Simulation summary

The reaction C2H3O2* + H2 → AcOH + H* at a full inhibitor layer of acetic acid (bound by AcOH + OH* → C2H3O2* + H2O; 4.5 per nm²) on hydroxylated monoclinic ZrO2(-111), with 4.5 bridging OH per nm² (1.33 nm² cell) was studied in r2SCAN+rVV10, where its length of the new H-Zr bond in the product equals 2.01 Å.